Computed values

[HSE06 on r²SCAN geometries] a-Ga-Zn-O (cation ratio Ga:Zn = 1:1), Ga atom (bonded to 4 O; 2.94 Å from the defect) at an O vacancy holding one H (charge -1; as H on metal; the missing O was bonded to 1 Ga and 2 Zn; nearest metals Zn at 1.5 Å, Zn at 2.1 Å, Ga at 2.7 Å, Ga at 2.9 Å and Ga at 3.4 Å) (remark: such values missed their lab check; a learned potential made the glass; metals trap two of the electrons): quadrupole coupling C_Q of ⁷¹Ga = -11.3 MHz
[LAK on r²SCAN geometries] amorphous Ga-Zn oxide (Ga:Zn = 2:1), Ga atom (bonded to 4 O; 3.24 Å from the defect) at an O vacancy holding one H (charge +1; as H on metal; the missing O was bonded to 2 Ga and 1 Zn; nearest metals Zn at 1.9 Å, Ga at 2.0 Å, Ga at 2.5 Å, Ga at 3.1 Å and Ga at 3.2 Å) (remark: such values missed their lab check; a learned potential made the glass): quadrupole coupling C_Q of ⁷¹Ga = 14.6 MHz
[LAK on r²SCAN geometries] amorphous In-Ga oxide (In:Ga = 1:5), Ga atom (bonded to 5 O; 2.77 Å from the defect) at an O vacancy holding one H (charge +1; as H on metal; the missing O was bonded to 1 In and 2 Ga; nearest metals Ga at 1.7 Å, In at 2.2 Å, Ga at 2.8 Å, Ga at 3.0 Å and Ga at 3.3 Å) (remark: such values missed their lab check; a learned potential made the glass; includes a lasting rearrangement of the glass): quadrupole coupling C_Q of ⁷¹Ga = -25.9 MHz
[DFT (r2SCAN)] amorphous phase of In-Ga-Zn-O with 2:3:1 cation stoichiometry, Ga atom (bonded to 5 O at 1.84 to 2.29 Å) (the higher in coupling of 2 such), defect-free, quenched sample 7 (remark: such values missed their lab check; a learned potential made the glass): quadrupole coupling C_Q of ⁷¹Ga = 18.3 MHz, field-gradient asymmetry η = 0.60
[DFT (r2SCAN)] amorphous phase of In-Ga-Zn-O with 1:3:2 cation stoichiometry, Ga atom (bonded to 5 O at 1.87 to 2.01 Å), defect-free, quenched sample 6 (remark: such values missed their lab check; a learned potential made the glass): quadrupole coupling C_Q of ⁷¹Ga = 9.2 MHz, field-gradient asymmetry η = 0.80
[DFT (r2SCAN)] a-Ga-Zn-O (cation ratio Ga:Zn = 1:5), Ga atom (neighbours O at 1.79, 1.86 and 1.90 Å; H at 1.59 Å; nearest metal Zn at 3.00 Å; 1.59 Å from the defect) at an O vacancy holding one H (charge -1; as H on metal; the missing O was bonded to 1 Ga and 3 Zn; nearest metals Ga at 1.7 Å, Zn at 1.8 Å, Zn at 2.3 Å, Zn at 2.6 Å and Zn at 3.1 Å) (remark: such values missed their lab check; a learned potential made the glass; it may ionize in a larger cell; metals trap two of the electrons, and in HSE06 such forms are almost never as stable as charge +1): quadrupole coupling C_Q of ⁷¹Ga = -20.0 MHz, field-gradient asymmetry η = 0.61
[HSE06 on r²SCAN geometries] amorphous In-Ga-Zn oxide (In:Ga:Zn = 2:1:3), Ga atom (bonded to 4 O; 3.20 Å from the defect) at an O vacancy holding one H (charge +1; as H on metal; the missing O was bonded to 1 In, 1 Ga and 1 Zn; nearest metals Zn at 1.9 Å, In at 2.2 Å, In at 3.0 Å, Zn at 3.1 Å and Zn at 3.1 Å) (remark: such values missed their lab check; a learned potential made the glass; includes a lasting rearrangement of the glass): quadrupole coupling C_Q of ⁷¹Ga = 14.5 MHz
[DFT (r2SCAN)] amorphous phase of In-Ga-Zn-O with 1:4:1 cation stoichiometry, Ga atom (bonded to 5 O; 3.31 Å from the defect) at interstitial H (charge -1; as a hydroxyl; nearest metals Zn at 2.7 Å, In at 2.7 Å, In at 3.1 Å, Zn at 3.2 Å and Ga at 3.3 Å) (remark: such values missed their lab check; a learned potential made the glass; metals trap two of the electrons, and in HSE06 such forms are almost never as stable as charge +1): quadrupole coupling C_Q of ⁷¹Ga = 9.5 MHz, field-gradient asymmetry η = 0.63
[LAK on r²SCAN geometries] a-Ga-Zn-O (cation ratio Ga:Zn = 5:1), Ga atom (bonded to 4 O; 3.71 Å from the defect) at an O vacancy holding one H (charge -1; as H on metal; the missing O was bonded to 3 Ga; nearest metals Ga at 1.5 Å, Ga at 1.5 Å, Ga at 1.8 Å, Ga at 3.3 Å and Ga at 3.5 Å) (remark: such values missed their lab check; a learned potential made the glass; metals trap two of the electrons): quadrupole coupling C_Q of ⁷¹Ga = 16.8 MHz
[LAK on r²SCAN geometries] amorphous phase of In-Ga-Zn-O with 1:2:1 cation stoichiometry, Ga atom (bonded to 5 O; 3.73 Å from the defect) at an O vacancy with one H 3.9 Å away (charge -1; as H on metal; the missing O was bonded to 1 In and 2 Ga; the metals nearest to the vacant site are In at 1.4 Å, Ga at 1.7 Å, Zn at 2.2 Å, Ga at 2.8 Å and Zn at 3.6 Å) (remark: such values missed their lab check; a learned potential made the glass; metals trap two of the electrons, and in HSE06 such forms are almost never as stable as charge +1): quadrupole coupling C_Q of ⁷¹Ga = -16.7 MHz
[DFT (r2SCAN)] a-In-Ga-O (cation ratio In:Ga = 1:2), Ga atom (bonded to 4 O at 1.81 to 1.90 Å) (the higher in coupling of 2 such), defect-free, quenched sample 6 (remark: such values missed their lab check; a learned potential made the glass): quadrupole coupling C_Q of ⁷¹Ga = -14.9 MHz, field-gradient asymmetry η = 0.28
[HSE06 on r²SCAN geometries] amorphous-phase Ga2O3, Ga atom (bonded to 5 O; to 6 O without the defect; 3.64 Å from the defect) at interstitial H (charge -1; as a hydroxyl; nearest metals Ga at 2.5 Å, Ga at 2.6 Å, Ga at 2.9 Å, Ga at 3.2 Å and Ga at 3.2 Å) (remark: such values missed their lab check; a learned potential made the glass; it may ionize in a larger cell; metals trap two of the electrons): quadrupole coupling C_Q of ⁷¹Ga = 18.2 MHz
[HSE06 on r²SCAN geometries] amorphous phase of In-Ga-Zn-O with 5:1:6 cation stoichiometry, Ga atom (bonded to 4 O; 2.92 Å from the defect) at interstitial H (charge -1; as a hydroxyl; nearest metals Zn at 2.6 Å, In at 2.7 Å, Ga at 2.8 Å, In at 2.9 Å and In at 2.9 Å) (remark: such values missed their lab check; a learned potential made the glass; it may ionize in a larger cell; metals trap two of the electrons, and in HSE06 such forms are almost never as stable as charge +1): quadrupole coupling C_Q of ⁷¹Ga = -16.6 MHz
[LAK on r²SCAN geometries] amorphous phase of In-Ga-Zn-O with 3:2:1 cation stoichiometry, Ga atom (bonded to 5 O; 2.38 Å from the defect) at interstitial H (charge -1; as a hydroxyl; nearest metals Ga at 2.4 Å, Ga at 2.5 Å, In at 2.6 Å, In at 2.9 Å and Ga at 3.3 Å) (remark: such values missed their lab check; a learned potential made the glass; metals trap two of the electrons, and in HSE06 such forms are almost never as stable as charge +1; the sign means little, as η is near 1): quadrupole coupling C_Q of ⁷¹Ga = -22.4 MHz
[HSE06 on r²SCAN geometries] amorphous In-Ga-Zn oxide (In:Ga:Zn = 2:1:1), Ga atom (neighbours O at 1.82, 1.84 and 1.90 Å; H at 1.60 Å; nearest metal Ga at 3.06 Å; 1.6 Å from the defect) at an O vacancy holding one H (charge -1; as H on metal; the missing O was bonded to 2 In and 1 Ga; nearest metals In at 2.0 Å, In at 2.1 Å, Ga at 2.1 Å, Zn at 2.7 Å and Zn at 3.2 Å) (remark: such values missed their lab check; a learned potential made the glass; it may ionize in a larger cell; metals trap two of the electrons, and in HSE06 such forms are almost never as stable as charge +1): quadrupole coupling C_Q of ⁷¹Ga = -16.8 MHz, field-gradient asymmetry η = 0.81